Simulation summary

r2SCAN meta-GGA run on monoclinic RuPS [P2_1/c, no. 14] finished: elastic tensor component C44 = 112 GPa, elastic tensor component C55 = 109 GPa, elastic tensor component C66 = 124 GPa, elastic tensor component C15 = 20.3 GPa, elastic tensor component C25 = -15.0 GPa, elastic tensor component C35 = -27.8 GPa
r2SCAN meta-GGA run on orthorhombic La3In4 [Cmcm, no. 63] finished: La 5d PDOS per atom integrated over occupied states = 2.0, centroid of the occupied La 5d PDOS (EF = 0) = -1.39 eV, La 4f PDOS per atom integrated over occupied states = 0.1, centroid of the occupied La 4f PDOS (EF = 0) = -0.92 eV, In 5s PDOS per atom integrated over occupied states = 1.1, centroid of the occupied In 5s PDOS (EF = 0) = -5.50 eV
r2SCAN meta-GGA run on Heusler ErAg2In finished: mean Bader effective charge QB of Er = 1.58 e, mean Bader effective charge QB of Ag = -0.75 e, mean Bader effective charge QB of In = -0.08 e
r2SCAN meta-GGA run on orthorhombic MnPt2Zn8 [Immm, no. 71] finished: bulk modulus = 118 GPa
r2SCAN meta-GGA run on rhombohedral LaPd5Sb [R-3, no. 148] finished: enthalpy of formation = -0.69 eV per atom
r2SCAN meta-GGA run on orthorhombic LaRuGa4 [Cmcm, no. 63] finished: La-site Vzz = 6.92 ×10²¹ V/m², asymmetry parameter of the electric field gradient at La = 0.53, La quadrupolar coupling constant CQ (absolute value) = 34.5 MHz, highest ν_NQR(La) = 7.17 MHz, Ru-site Vzz = -4.83 ×10²¹ V/m², asymmetry parameter of the electric field gradient at Ru = 0.48
r2SCAN shifted to the HSE06 gap run on Li4SnO4 [Cmcm] finished: static refractive index n(0) = 1.74, electronic part of the relative permittivity (εel) = 3.03, n(589 nm) = 1.77, double refraction at long wavelengths = 0.049, birefringence (λ = 589 nm) = 0.051, reciprocal dispersive power = 33
HSE06 hybrid DFT run on orthorhombic PbBiCu4FeS6 [Pmc2_1, no. 26] finished: computed VBM–CBM gap = 1.40 eV
r2SCAN meta-GGA run on tetragonal Y2Ni4GeP3 [P-4m2, no. 115] finished: R(450 nm) = 45 %, R(550 nm) = 48 %, R(633 nm) = 45 %, R(650 nm) = 44 %
r2SCAN meta-GGA run on orthorhombic ordered ScGa1.5Al1.5 [Pmmm, no. 47] finished: ε1 at 633 nm = 11, imaginary part of the relative permittivity at 633 nm = 39
r2SCAN+U run on Mn2CrO4 [C2/c] finished: Cr-site Vzz = -1.76 ×10²¹ V/m², asymmetry parameter of the electric field gradient at Cr = 0.33, Cr quadrupolar coupling constant CQ (absolute value) = 6.40 MHz, highest ν_NQR(Cr) = 3.26 MHz
r2SCAN meta-GGA run on orthorhombic Ag2Ga [Cmcm, no. 63] finished: silver 4d density of states at the Fermi energy per eV per silver atom = 0.052, gallium 4s density of states at the Fermi energy per eV per gallium atom = 0.12, gallium 4p density of states at the Fermi energy per eV per gallium atom = 0.37
r2SCAN meta-GGA run on orthorhombic Ti6C4Sb [Cmcm, no. 63] finished: unscreened Drude ħω_p = 2.63 eV, minimum Drude plasma frequency over polarization directions = 2.01 eV, energy of the lowest-lying plasmon = 20.54 eV, total solar absorptance of an opaque surface = 49 %, visible light transmission (VLT) through a 10 nm film = 26 %, hyperbolic bandwidth = 0.00 eV
r2SCAN meta-GGA run on hexagonal Hf3CuAu2Zn3 [P-62m, no. 189] finished: unscreened Drude ħω_p = 3.05 eV, minimum Drude plasma frequency over polarization directions = 0.90 eV, energy of the lowest-lying plasmon = 13.81 eV, plasmonic quality factor −ε1/ε2 at 633 nm = 0.04, total solar absorptance of an opaque surface = 43 %, visible light transmission (VLT) through a 10 nm film = 22 %
r2SCAN+rVV10 run on tetragonal Y5CuTe4 [I4/m, no. 87] finished: mean interband ε″ (800–2500 nm) = 23
r2SCAN meta-GGA run on orthorhombic ScZr2NiCu2Al3 [Amm2, no. 38] finished: mean interband ε″ (800–2500 nm) = 35
r2SCAN meta-GGA run on tetragonal Y2Rh4Ga3Ge [P-4m2, no. 115] finished: unscreened Drude ħω_p = 3.90 eV, minimum Drude plasma frequency over polarization directions = 2.88 eV, energy of the lowest-lying plasmon = 13.67 eV, plasmonic quality factor −ε1/ε2 at 633 nm = 0.18, total solar absorptance of an opaque surface = 39 %, visible light transmission (VLT) through a 10 nm film = 27 %
HSE06 hybrid DFT run on FeSc2NpO8 [Cmmm] finished: magnitude of the largest Fe magnetic moment within atomic spheres = 4.00 μ_B, magnitude of the largest O magnetic moment within atomic spheres = 0.11 μ_B
r2SCAN meta-GGA run on monoclinic Sc3Pd2Si4 [C2/m, no. 12] finished: L* value = 76, CIELAB a* = 0.00, CIELAB b* = 5, metric chroma C*ab = 5
r2SCAN meta-GGA run on monoclinic Fe3Ni6Al [P2_1/m, no. 11] finished: mean Bader effective charge QB of Fe = 0.37 e, mean Bader effective charge QB of Ni = -0.51 e, mean Bader effective charge QB of Al = 1.94 e
r2SCAN+rVV10 shifted to the HSE06 gap run on bischofite (MgCl2·6H2O) finished: direct absorption onset at α = 1 μm⁻¹ = 6.56 eV, computed optical absorption onset relative to Eg = 0.09 eV, direct absorption onset at α = 10 μm⁻¹ = 7.46 eV, α_dir(589 nm) = 0.00 per μm, maximum theoretical PV efficiency for a 0.5-micrometer-thick absorber (direct absorption only) = 0.0 %
r2SCAN meta-GGA run on tetragonal Ca4CuIn3 [P4/mmm, no. 123] finished: interband part of Im ε(ω) at a photon energy of 3 eV = 7.5, interband part of Im ε(ω) at a photon energy of 5 eV = 4.2
r2SCAN meta-GGA run on tetragonal Ca2LaZn3 [P4/mmm, no. 123] finished: bulk modulus of elasticity = 39.2 GPa
r2SCAN+rVV10 run on trigonal CsKSn2Sb2 [P3m1, no. 156] finished: Bader volume averaged over Cs sites = 40.7 Å3, Bader volume averaged over K sites = 23.8 Å3, Bader volume averaged over Sn sites = 39.2 Å3, Bader volume averaged over Sb sites = 43.5 Å3